Formula  Space group  Case  Theory  Remark  Result
the aqueous reaction H2O2 + TiF3(NH2) → NH3 + TiF3(OOH)  -  undissociated molecules at 1 mol/L in pure water, no explicit solvent  r²SCAN-D4/SMD//B3LYP-D4  checked against only a few measurements  Gibbs energy of reaction at 25 °C -66.4 kJ/mol
bixbyite In2O3  Ia-3  Ga on In's site next to N on O's site, in its lowest form at each charge  r²SCAN  not checked against measurements  relaxation volume (charge +1, Fermi level at the valence band top) -4.3 Å³; relaxation volume (charge +1, Fermi level at the conduction band bottom) 1.1 Å³; slope of the formation energy with tensile biaxial strain in the (001) plane (charge +1, Fermi level at the valence band top, minimum over orientations) -24 meV/%; slope of the formation energy with tensile biaxial strain in the (001) plane (charge +1, Fermi level at the valence band top, maximum over orientations) 154 meV/%; slope of the formation energy with tensile strain under uniaxial stress along [110] (charge +1, Fermi level at the valence band top, minimum over orientations) -67 meV/%; slope of the formation energy with tensile strain under uniaxial stress along [110] (charge +1, Fermi level at the valence band top, maximum over orientations) 94 meV/%
loss of one Cl atom from adsorbed AlCl3 to the surface, forming AlCl2* and Cl*, on Al-terminated NiAl(100)  -  -  RPBE//rev-vdW-DF2  this method puts whole depositions too far uphill  reaction energy (each species adsorbed separately) -0.06 eV
gaseous Ga(O)H  -  name: hydridooxogallium  G0W0@ωB97X-D3(BJ)//ωB97X-D3(BJ)  -  binding energy of occupied level 1 (counted from the highest, with levels of like energy grouped) 10.2 eV
zinc-blende Si0.5Ge0.5  F-43m  silicon-site tantalum, an ordered alloy, charge 0, spin 1/2, about D2d symmetry, nucleus: Ge with 3 Si at 2.39 to 2.40 Å and 1 Ta at 2.53 Å, 2.53 Å from the atom with the most spin, mean of 4 alike  DD-PBE0 on HSE06 geometries  -  net spin on the atom (in its Voronoi cell) 0.021 electrons
α-In2Se3-type single layer of AlInSeTe2 whose five atomic planes run Te, Al, Se, In, Te from the bottom up  -  relaxed from a polar starting structure with the fourfold-coordinated metal at the bottom and the sixfold-coordinated one on top  r²SCAN+rVV10  not checked against measurements  Al-Se distance (Al with 4 neighbors) 2.31 Å; Al-Te distance (Al with 4 neighbors) 2.69 Å; In-Te distance (In with 6 neighbors) 2.84 Å; In-Se distance (In with 6 neighbors) 2.93 Å
TiAl  P4/mmm  L10 structure, under a constant hydrostatic tension of 2 GPa  GGA-PBEsol  -  lattice constant a 3.977 Å; lattice constant c 4.063 Å
α-cristobalite SiO2(101) with 4.9 single silanols per nm²  -  reaction O-SiH3* + HCOOH → O-SiH2(O2CH)* + H2 (co-reactant's ligand exchange; following O-H* + SiH3(NiPr2) → O-SiH3* + HNiPr2; the grafted Si is bonded to one O of the surface), 1.63 nm² cell  r²SCAN+rVV10  -  highest occupied level of the slab (after the step, with any gaseous product gone, relative to vacuum) -7.46 eV; lowest unoccupied level of the slab (after the step, with any gaseous product gone, relative to vacuum) -1.61 eV; change in the cell's outward dipole (after the step, with any gaseous product gone, from the surface before the step) 0.06 e Å
the reaction ZrHF3* → ZrF3* + H* on Al-terminated D023-ZrAl3(110)  -  -  harmonic transition-state theory on rev-vdW-DF2  this method missed its lab check on barriers  log10 of the forward rate constant in s⁻¹ (200 °C) 6.4; log10 of the forward rate constant in s⁻¹ (300 °C) 7.8; log10 of the forward rate constant in s⁻¹ (400 °C) 8.7; log10 of the backward rate constant in s⁻¹ (300 °C, per site at unit coverages) 11.6
beta-Si3N4  P6_3/m  silicon-site silver, charge 0, spin 3/2, about Cs symmetry, nucleus: N with 2 Si at 1.73 Å and 1 Ag at 1.97 Å, with the most spin  HSE  -  net p spin on the atom (in its PAW sphere) 0.532 electrons
HfO2 (polar orthorhombic Pca2₁) doped with In on 6.25% of the cation sublattice and charge-balanced by vacancies on 1.56% of O sites  -  (001)-oriented film at 0% epitaxial strain, biaxial, one Hf30In2O63 special quasirandom structure, uniform switching in which polar layers become spacers and vice versa  HSE06 on r²SCAN+rVV10 geometries  not checked against measurements  switching barrier 66.1 meV per formula unit
ZrN  Fm-3m  interstitial boron, B replaces N and the displaced N goes off-lattice (lowest-energy site), 1 N neighbours, vs. α-rhombohedral B  r²SCAN+rVV10 on rescaled r²SCAN geometries  not checked against measurements  solution energy (without zero-point energy) 3.59 eV
CH3O on Ir(211) in the presence of preadsorbed EtCp (1.6 ligands/nm²)  -  periodic surface cell of 1.82 square nanometres  rev-vdW-DF2  -  shortest bond from adsorbate O to surface Ir 2.11 Å; C-H bond length within the adsorbate 1.10 Å; C-O bond length within the adsorbate 1.44 Å
bare TiN(100) modified by O replacing N (2.8 per square nanometre)  -  recoil ejection of TiO2 from the surface, outward-normal kick to the whole TiO2 group incl. shared ligands, 3 Ti-N and 8 O-Ti bonds to the surface, Ti 0.22 Å below the highest atom, 0.71 nm² cell, 0 K, one trajectory, 16.18 eV recoil  r²SCAN molecular dynamics  -  force pulling the TiO2 back (at 8.63 fs) 4.07 eV/Å; force pulling the TiO2 back (at 17.86 fs) 5.48 eV/Å; force pulling the TiO2 back (at 27.6 fs) 6.26 eV/Å; force pulling the TiO2 back (at 40.03 fs) 4.37 eV/Å; force pulling the TiO2 back (at 53.67 fs) 2.19 eV/Å; force pulling the TiO2 back (at 69.93 fs) 3.68 eV/Å
(0001) LaF3 surface  -  ligand transfer F* + B(OCH3)3 → OCH3* + BF(OCH3)2, which hands OCH3 to a top La atom (originally bonded to 9 F), in-plane supercell area: 1.33 nm2  ωB97M-V//r²SCAN+rVV10  r2SCAN+rVV10 missed its lab check on barriers; a higher saddle may lie on the way; a lower path may exist; the saddle covers only a later part of the step; the saddle covers only part of the step  reverse barrier (from the adsorbed products) 0.74 eV
hydroxylated wurtzite ZnO(0001) surface with 5.6 OH per nm² in bridge sites  -  surface Zn atom (bonded to 4 O, and to Cl of the adsorbate; 1.1 Å below the adsorbate-free surface's top heavy atom) beside intact adsorbed HfCl4, adsorbate coverage of 0.92 per nm²  r²SCAN ΔSCF on r²SCAN+rVV10 geometries  its lab check passed, but had no case like this; the slab has an unscreened polarization field; a bond of the surface opens  final-state (screening) part of the Zn 2p3/2 shift (relative to the substrate's own line) 0.23 eV